Within r2SCAN meta-GGA, orthorhombic InPdSr (Pnma) (geometry optimized at the r²SCAN level, axis convention b < a < c) is found to have a ballistic-limit conductance per cross-sectional area, current crossing the (001) plane of 0.273 ×10¹⁵ S/m², a ballistic-limit conductance per cross-sectional area, current crossing the (100) plane of 0.311 ×10¹⁵ S/m², a ballistic-limit conductance per cross-sectional area, current crossing the (010) plane of 0.502 ×10¹⁵ S/m², a ballistic-limit conductance per cross-sectional area, current crossing the (110) plane of 0.488 ×10¹⁵ S/m², a ballistic-limit conductance per cross-sectional area, current crossing the (101) plane of 0.303 ×10¹⁵ S/m² and a ballistic-limit conductance per cross-sectional area, current crossing the (011) plane of 0.465 ×10¹⁵ S/m². An O atom (neighbours In at 2.08 Å (which has 5 O), In at 2.10 Å (5 O), In at 2.13 Å (6 O); 2.52 Å from the defect) at an O vacancy holding one H (charge +1; as H on metal; the missing O was bonded to 3 In and 1 Zn; nearest metals In at 2.0 Å, In at 2.2 Å, Zn at 2.3 Å, In at 2.4 Å and Zn at 3.2 Å) in non-crystalline In–Ga–Zn oxide with [In]:[Ga]:[Zn] = 4:1:1 was studied in LAK ΔSCF on r2SCAN geometries (remark: not checked against measurements; a learned potential made the glass; without the cell's charged background, about 0.2 eV higher per unit of positive charge), where its E_B(O 1s) − ⟨E_B(O 1s, defect-free film)⟩ equals 0.37 eV. The etch step (*O)2SiF2 + CHF3(g) → (*O)SiF3 + *OCHF2 (CHF3 breaking the Si-O back bond) on a-SiO2 with 4.1 F atoms/nm² (site: Si, initial bonds: F 1.56 Å, F 1.58 Å, O 1.60 Å, O 1.61 Å, bond broken: 1.61 Å, cell area: 1.45 nm²) was studied in RPBE//r2SCAN+rVV10 (remark: r2SCAN+rVV10 missed its lab check on barriers; one patch of a glass that a learned potential made; one site of one small amorphous model; the surface is metastable, as it has a lower form), where its energy barrier from the adsorbed reactants to the transition state equals 2.62 eV, its relative TS energy (separated reactants = 0) equals 2.92 eV, its ΔE‡_rev equals 2.50 eV and its effective barrier (largest energy rise from an earlier to a later state along the pathway) equals 2.92 eV. Within rev-vdW-DF2, the reaction 4 Zn(C2H5)2(g) + MoBr4(g) → Mo(s) + 4 Zn(C2H5)Br(g) + 4 C2H4(g) + 2 H2(g) (remark: this method missed its lab check, putting depositions too far uphill) is found to have a ZPE-uncorrected reaction energy (electronic energies only) of -0.25 eV, a ΔG at 200 °C with each gas at 1 bar of -3.97 eV, a ΔG at 300 °C with each gas at 1 bar of -4.63 eV and a ΔG at 400 °C with each gas at 1 bar of -5.28 eV. A Zn atom (bonded to 3 O and 1 H; to 4 O without the defect; 1.83 Å from the defect) at an O vacancy holding one H (charge +1; as H on metal; the missing O was bonded to 1 In and 3 Zn; nearest metals Zn at 1.9 Å, Zn at 1.9 Å, Zn at 1.9 Å, In at 2.4 Å and Zn at 3.4 Å) in amorphous In-Ga-Zn oxide (In:Ga:Zn = 1:1:4) was studied in HSE06 on r2SCAN geometries (remark: such values missed their lab check; a learned potential made the glass), where its C_Q(⁶⁷Zn) equals 26.0 MHz. the gas-phase dissociation WO2Et2⁺ (rearranged) → W(O)Et2⁺ (rearranged) + O was studied in ωB97M-V//ωB97X-D3(BJ) (remark: not checked against measurements), where its reaction energy for dissociation at 0 K equals 4.51 eV. Within r2SCAN meta-GGA, an O atom (bonded to 4 In; 2.85 Å from the defect) at interstitial H (charge -1; as a hydroxyl; nearest metals In at 2.6 Å, In at 2.7 Å, In at 2.8 Å, In at 2.9 Å and In at 3.0 Å) in amorphous In2O3 (remark: not checked against measurements; a learned potential made the glass; metals trap two of the electrons, and in HSE06 such forms are almost never as stable as charge +1; includes a lasting rearrangement of the glass; without the cell's charged background, about 0.2 eV higher per unit of positive charge; with the core hole its sign may differ) is found to have an O 1s binding energy shift in the initial-state approximation, relative to the O mean in the pristine film of -0.31 eV and an initial-state O 1s core-level shift (CLS) from the same atom's binding energy in the pristine structure of -0.52 eV. the H2O⁺ + YCl3 + 2e⁻ fragmentation channel of gas-phase YCl3(OH2) under electron impact was studied in B2GP-PLYP-D3(BJ)//ωB97X-D3(BJ) (remark: not checked against measurements), where its E_th (thermochemical, 0 K) equals 13.69 eV.